{"formula": "initially bare bixbyite In2O3(111) surface at an adsorbed HBr coverage of 5.1 nm⁻²", "case": "simulation cell with a 1.78 nm² cross-section parallel to the surface", "xc": "r2SCAN+rVV10", "remark": "a rebuilt layer, which a real surface needn't reach; from a provisional projection", "mean ICOHP per Br–In bond, added Br with 2 In neighbours [eV]": -2.91, "⟨ICOBI⟩(Br–In), added Br, CN_In = 2": 0.44}